Within r2SCAN, a pair made of a vanadium-for-Si substitution and a Ga-for-Si substitution in 4H-silicon carbide (lowest-energy configuration for each charge state) (remark: not checked against measurements) is found to have a lowest principal value of the elastic dipole tensor for q = -1, EF = E_VBM (positive = expansive) of 9.4 eV, a second-largest principal value of the elastic dipole tensor Pij at q = -1 with the Fermi level at the valence band edge (positive sign for expansion) of 11.1 eV and a most positive principal value of the elastic dipole tensor for charge state -1, Fermi level pinned at the VBM (positive for an expansive defect) of 14.3 eV.

Cu on Ga's site next to N on As's site in zinc-blende GaAs in F-43m (in its lowest form at each charge) was studied in r2SCAN, where its lowest principal value of the elastic dipole tensor for q = -1, EF = E_VBM (positive = expansive) equals -19.7 eV, its second-largest principal value of the elastic dipole tensor Pij at q = -1 with the Fermi level at the valence band edge (positive sign for expansion) equals -14.5 eV and its most positive principal value of the elastic dipole tensor for charge state -1, Fermi level pinned at the VBM (positive for an expansive defect) equals -12.0 eV.

A pair made of a N-for-O substitution and a Hf-for-Si substitution (N_O–Hf_Si) in alpha-quartz silicon dioxide (lowest-energy configuration for each charge state) was studied in r2SCAN (remark: the supercell may bias an open shell's anisotropy; depends on the cell's size; not checked against measurements), where its lowest principal value of the elastic dipole tensor for q = +2, EF = E_VBM (positive = expansive) equals -19.1 eV, its second-largest principal value of the elastic dipole tensor Pij at q = +2 with the Fermi level at the valence band edge (positive sign for expansion) equals 4.5 eV and its most positive principal value of the elastic dipole tensor for charge state +2, Fermi level pinned at the VBM (positive for an expansive defect) equals 15.0 eV.